With r2SCAN+rVV10 with HSE06 band edges, we obtain for cubic CaO (100)/cubic BaTe (100) a valence-band edge of CaO above that of BaTe of -1.88 eV and a conduction-band edge of CaO above that of BaTe of 1.39 eV.
With r²SCAN, we obtain for monoclinic tantalum oxide Ta3O (C2/m) a V/N of 14.6 A^3/atom.